Simulation summary

When the surface reaction Ta(CH3C(CH2)CH3)Cl4(ads) → TaCl4(ads) + CH3C(CH2)CH3(ads) on Al-terminated Al3Ta(110) is calculated with harmonic transition-state theory on r2SCAN+rVV10//rev-vdW-DF2 (remark: the same calculation in rev-vdW-DF2 missed its lab check on barriers), the log10 kf(200 °C) in s⁻¹ is 9.7, the log10 kf(300 °C) in s⁻¹ is 10.2 and the log10 kf(400 °C) in s⁻¹ is 10.6.
We ran harmonic transition-state theory on optB88-vdW//rev-vdW-DF2 on SiCl2(CH3)2* dissociation to SiCl(CH3)2* + Cl* at the (111) surface of iridium (remark: the same calculation in rev-vdW-DF2 missed its lab check on barriers) and found that its log10 kf(200 °C) in s⁻¹ is 6.0, its log10 kf(300 °C) in s⁻¹ is 7.0, its log10 kf(400 °C) in s⁻¹ is 7.8, its log10(k_rev/s⁻¹) at 300 °C, per site at unit coverages is -1.4 and its log10 of the reaction probability per incident gas molecule at 300 °C is -3.8.
When CH3O* → HCHO* + H* on Al/Co-terminated CoAl(110) is calculated with harmonic transition-state theory on RPBE//rev-vdW-DF2, the log10 kf(200 °C) in s⁻¹ is 5.0, the log10 kf(300 °C) in s⁻¹ is 6.4, the log10 kf(400 °C) in s⁻¹ is 7.3 and the log10(k_rev/s⁻¹) at 300 °C, per site at unit coverages is 5.0.
We ran harmonic transition-state theory on r2SCAN+rVV10//rev-vdW-DF2 on CH3N(CH)CH3* dissociation to CH3N(C)CH3* + H* at the (111) surface of rhodium (remark: the same calculation in rev-vdW-DF2 missed its lab check on barriers; the slab's lower magnetic state isn't used) and found that its log10 kf(200 °C) in s⁻¹ is 10.2, its log10 kf(300 °C) in s⁻¹ is 10.9, its log10 kf(400 °C) in s⁻¹ is 11.3 and its log10(k_rev/s⁻¹) at 300 °C, per site at unit coverages is 3.2.
We ran harmonic transition-state theory on r2SCAN+rVV10//rev-vdW-DF2 on scission of surface-bound CH3C(C)CH into surface-bound CH3CC and CH on Mo(110) (remark: the same calculation in rev-vdW-DF2 missed its lab check on barriers) and found that its log10 kf(200 °C) in s⁻¹ is 7.8, its log10 kf(300 °C) in s⁻¹ is 8.6, its log10 kf(400 °C) in s⁻¹ is 9.2 and its log10(k_rev/s⁻¹) at 300 °C, per site at unit coverages is -0.1.
When NH3* → NH2* + H* on Al/Ni-terminated NiAl(110) is calculated with harmonic transition-state theory on r2SCAN+rVV10//rev-vdW-DF2 (remark: the same calculation in rev-vdW-DF2 missed its lab check on barriers), the log10 kf(200 °C) in s⁻¹ is 1.7, the log10 kf(300 °C) in s⁻¹ is 3.5, the log10 kf(400 °C) in s⁻¹ is 4.8, the log10(k_rev/s⁻¹) at 300 °C, per site at unit coverages is 4.0 and the log10 of the reaction probability per incident gas molecule at 300 °C is -3.7.
When SiH3Cl* → SiH3* + Cl* on Si-precovered Ni/Si-terminated NiSi(111) (2.6 Si/nm²) (in-plane cell area 1.16 nm²) is calculated with harmonic transition-state theory on RPBE//rev-vdW-DF2 (remark: the path may rise further; only an estimate, as no saddle converged; the reactant is unbound in this method, so this means little), the log10 kf(200 °C) in s⁻¹ is 2.9, the log10 kf(300 °C) in s⁻¹ is 4.3 and the log10 kf(400 °C) in s⁻¹ is 5.3.
We ran harmonic transition-state theory on optB88-vdW//rev-vdW-DF2 on SiBr2CH3(ads) → SiBrCH3(ads) + Br(ads) on Si-terminated TaSi2(10-12) (remark: the same calculation in rev-vdW-DF2 missed its lab check on barriers) and found that its log10 kf(200 °C) in s⁻¹ is 11.8, its log10 kf(300 °C) in s⁻¹ is 11.9, its log10 kf(400 °C) in s⁻¹ is 11.9 and its log10(k_rev/s⁻¹) at 300 °C, per site at unit coverages is 9.0.
When SiBr2I2* dissociation into SiBrI2* and Br* on the Si-terminated C49-TiSi2(021) surface (a < c < b) is calculated with harmonic transition-state theory on optB88-vdW//rev-vdW-DF2 (remark: the same calculation in rev-vdW-DF2 missed its lab check on barriers; the path may rise further; only an estimate, as no saddle converged), the log10 kf(200 °C) in s⁻¹ is 13.0, the log10 kf(300 °C) in s⁻¹ is 13.1, the log10 kf(400 °C) in s⁻¹ is 13.1 and the log10 of the reaction probability per incident gas molecule at 300 °C is 0.0.
We ran harmonic transition-state theory on RPBE//rev-vdW-DF2 on the elementary step RuOF4* + B* → RuOF3* + BF* on Ru(0001) (remark: a lower path, on which other bonds change too, may exist) and found that its log10 of the forward rate constant in s⁻¹ at 200 °C, per site at unit coverages is 2.7, its log10 of the forward rate constant in s⁻¹ at 300 °C, per site at unit coverages is 4.5, its log10 of the forward rate constant in s⁻¹ at 400 °C, per site at unit coverages is 5.8 and its log10(k_rev/s⁻¹) at 300 °C, per site at unit coverages is -14.6.
We ran harmonic transition-state theory on r2SCAN+rVV10//rev-vdW-DF2 on the reaction Co(acac)3* → Co(acac)2* + acac* on Si-terminated CoSi2(111) (acac: acetylacetonate) (remark: the same calculation in rev-vdW-DF2 missed its lab check on barriers; DFT didn't follow the whole path) and found that its log10 kf(200 °C) in s⁻¹ is 3.2, its log10 kf(300 °C) in s⁻¹ is 5.1, its log10 kf(400 °C) in s⁻¹ is 6.4, its log10(k_rev/s⁻¹) at 300 °C, per site at unit coverages is -7.8 and its log10 of the reaction probability per incident gas molecule at 300 °C is -5.0.
When the elementary step H2O* + I* → HI* + OH* on Cu(111) is calculated with harmonic transition-state theory on optB88-vdW//rev-vdW-DF2 (remark: the same calculation in rev-vdW-DF2 missed its lab check on barriers), the log10 of the forward rate constant in s⁻¹ at 200 °C, per site at unit coverages is -3.5, the log10 of the forward rate constant in s⁻¹ at 300 °C, per site at unit coverages is -0.8, the log10 of the forward rate constant in s⁻¹ at 400 °C, per site at unit coverages is 1.2 and the log10(k_rev/s⁻¹) at 300 °C, per site at unit coverages is 12.3.
When the reaction Ir(EtCp)(cod)* → Ir(cyclo[CH2CH2CHCHCH2CHCHCH])(EtCp)* + H* on Al/Ir-terminated IrAl(110) precovered with 4.5 Al per nm² (1.79 nm² cell, cod: 1,5-cyclooctadiene) is calculated with harmonic transition-state theory on RPBE//rev-vdW-DF2 (remark: may be too fast, as any rise to the separated fragments isn't counted), the log10 kf(200 °C) in s⁻¹ is 4.3, the log10 kf(300 °C) in s⁻¹ is 5.8, the log10 kf(400 °C) in s⁻¹ is 6.9 and the log10 of the reaction probability per incident gas molecule at 300 °C is -1.3.
We ran harmonic transition-state theory on rev-vdW-DF2 on the MoSi2(110) surface step CH2NCH2(a) → CH2NCH(a) + H(a) (tetragonal phase, Mo/Si-terminated) (remark: this method missed its lab check on barriers) and found that its log10 kf(200 °C) in s⁻¹ is 8.5, its log10 kf(300 °C) in s⁻¹ is 9.3, its log10 kf(400 °C) in s⁻¹ is 10.0 and its log10(k_rev/s⁻¹) at 300 °C, per site at unit coverages is 9.0.
When scission of surface-bound Al(CH3)3 into surface-bound Al(CH3)2 and CH3 on Ni(111) is calculated with harmonic transition-state theory on RPBE//rev-vdW-DF2 (remark: it probably has a faster way to split; no saddle, as the path falls straight to the products), the log10 kf(200 °C) in s⁻¹ is 12.3, the log10 kf(300 °C) in s⁻¹ is 12.2, the log10 kf(400 °C) in s⁻¹ is 12.2, the log10(k_rev/s⁻¹) at 300 °C, per site at unit coverages is 8.9 and the log10 of the reaction probability per incident gas molecule at 300 °C is -4.5.
We ran harmonic transition-state theory on r2SCAN+rVV10//rev-vdW-DF2 on bond scission in Ta(HBr)(NH)* to give Ta(NH)* and HBr* on the N-terminated ε-TaN(10-11) slab (remark: the same calculation in rev-vdW-DF2 missed its lab check on barriers) and found that its log10 kf(200 °C) in s⁻¹ is 10.8, its log10 kf(300 °C) in s⁻¹ is 11.2, its log10 kf(400 °C) in s⁻¹ is 11.4 and its log10(k_rev/s⁻¹) at 300 °C, per site at unit coverages is 9.4.